| Formula | Space group | Case | Method | Remark | Density of states within about 0.4 eV of the Fermi energy [states/eV per atom] |
|---|---|---|---|---|---|
| Zr2TaC2N | I4/mmm, No. 139 | Sn on the Zr site (Sn_Zr), 1 out of 10 | AM05 | - | 0.283 |
| SnGe3 | P3m1 | - | r²SCAN+rVV10 | doubtful | 0.119 |
| BaPtSi3 | I4mm, No. 107 | neutral vacancy on the Ba sublattice (V_Ba), calculated in a cell of 25 atoms | optB88-vdW | - | 0.351 |
| TiNb3Al2C2 | P3m1 | Ge substituting for Al (next to 6 Al, 3 Nb and 3 Ti), 1 in 8 | DFT (PBEsol) | - | 0.361 |
| HfTi3Si4 | Pm | neutral Si vacancy (site 4 of 4), 32-atom cell | DFT (PBEsol) | - | 0.517 |
| W | - | substitutional vanadium, 1 out of 32 | DFT (PBEsol) | - | 0.452 |
| TaW | P2/m, No. 10 | - | DFT (PBEsol) | - | 0.729 |
| Ti2Ru3Al3 | P-4m2 | Pd substituting for Ru (next to 4 Al, 4 Ru and 4 Ti), 1 in 12 | DFT (PBE) | - | 0.649 |